DFT results

Q: What does r²SCAN give for Sn6S2SeTe3 in C2/m?
A: The lattice parameter along the a axis is 7.510 Å, the b is 13.02 Å, the c is 7.459 Å, the mass density is 5.988 g/cm3, the average nearest-neighbor distance is 2.995 Å and the interaxial angle β in the conventional cell is 109.6 °.

Q: What does r²SCAN give for Ni3Te4 in C2/m (at 4.5 GPa)?
A: The lattice parameter along the a axis is 12.39 Å, the b is 3.909 Å, the c is 6.625 Å, the mass density is 8.404 g/cm3, the average nearest-neighbor distance is 2.568 Å and the d_avg (Ni site to first-shell neighbours) is 2.778 Å.

Task: estimate the r²SCAN result for Y2ZrCu6 in P6/mmm.
Answer: lattice parameter along the a axis 7.261 Å, c 3.380 Å, mass density 6.997 g/cm3 and average nearest-neighbor distance 2.579 Å

Q: What does GGA-PBE give for SrHoNi4C7 in P63mc?
A: The lattice parameter along the a axis is 5.585 Å and the c is 11.31 Å.

Task: estimate the r2SCAN+D3(BJ) result for HfNbPtS6 in P3m1 (+1% uniaxial strain along [11-20]).
Answer: lattice parameter along the a axis 3.516 Å, c 16.92 Å, mass density 6.005 g/cm3, average nearest-neighbor distance 2.462 Å, shortest Hf nearest-neighbour distance 2.509 Å and longest Hf bond length in the first coordination shell 2.517 Å

Q: What does GGA-PBEsol give for Mn2Ga3 in P-3m1?
A: The lattice parameter along the a axis is 4.092 Å, the c is 4.927 Å, the mass density is 7.414 g/cm3, the average nearest-neighbor distance is 2.432 Å, the shortest Ga nearest-neighbour distance is 2.429 Å and the longest Ga bond length in the first coordination shell is 3.014 Å.

Task: estimate the r²SCAN result for Zr6AlGa2N3 in C2/m.
Answer: lattice parameter along the a axis 5.634 Å, b 9.760 Å, c 7.307 Å, mass density 6.464 g/cm3, average nearest-neighbor distance 2.435 Å and interaxial angle β in the conventional cell 104.9 °

Task: estimate the r²SCAN result for GeO2 in Ama2.
Answer: lattice parameter along the a axis 8.608 Å, b 8.968 Å, c 5.082 Å and mass density 3.543 g/cm3
Experiment gives GeO2 (phase not stated) a density of 4.28 g/cm³.